Calculated properties

dissociative ionization of gas-phase SiCl(NH3) by electron impact to give Si(NH3)⁺ + Cl + 2e⁻; CCSD(T)//ωB97X-D3(BJ) (remark: not checked against measurements); reaction threshold energy from thermochemistry at 0 K: 10.67 eV